r²SCAN run on Zr5RuFe4 (space group #123) finished: DOS near E_F (about ±0.2 eV) = 0.802 states/eV per atom, electron spin polarization in an energy window around E_F = -31.23 %, max. atomic spin moment m_s = 2.057 μB
DFT-LDA run on LaF3 (space group P63/m), Zr substituting for La, 1 in 12 finished: net spin magnetic moment per cell = 1 μB, max. atomic spin moment m_s = 0.387 μB
TM run on Ru3Ga2Al (space group Cmmm), (010) surface, 12.7 Å film finished: work function = 4.72 eV
GGA-PBEsol run on Mn3Sn (space group #194), Bi-for-Sn substitution (BiSn), substitution level 1/6 finished: DOS near E_F (about ±0.4 eV) = 1.158 states/eV per atom, electron spin polarization in an energy window around E_F = 31.45 %, net spin magnetic moment per cell = 29.69 μB, max. atomic spin moment m_s = 1.692 μB
GGA-PBEsol run on CaCdPb (space group P-62m), (10-10) surface, 13.3 Å film finished: surface energy σ = 0.82 J m⁻²
GGA-PBEsol run on W2RuIr4Cu (space group #156) finished: elastic constant C33 = 560.8 GPa, elastic constant C44 = 128.1 GPa, polycrystalline Poisson's ratio ν (Hill average) = 0.287, v_L (polycrystal) = 5.283 km/s, speed of sound (shear waves, polycrystal) = 2.887 km/s, Debye temperature Θ_D from the average sound velocity = 396.8 K
r²SCAN run on (10-10)-oriented Sc3Ru3Ge2Si surface (space group #189), 6.0 Å thin film finished: surface energy σ = 2.10 J m⁻²
HSE run on Zr4NbN4 (space group #87) finished: computed energy gap = 0.00 eV